DFT results

According to HSE06+D3(BJ), C6H5FN2 (P-1) (at 6 GPa) has a theoretical smallest direct gap of 4.218 eV. At the evGW@r2SCAN level, Ba2AgLiTe2F2 (P-4m2) (+4.5% shear strain between [001] and [100]) shows an onset of strong absorption (10 per μm) of 4.303 eV, a reflectance at 589 nm of 14.87 %, a refractive index at 589 nm of 2.255, an extinction coefficient at 589 nm of 0.000, a refractive index at 193 nm of 2.346 and an extinction coefficient at 193 nm of 1.945. At the r2SCAN+D3(BJ) level, BeZnSeTe (P2221) shows a volume of 22 Å³/atom. According to r2SCAN, chalcostibite CuSbS2 (Pnma) (at 3 GPa) has a mean electron effective mass of 0.85 m_e.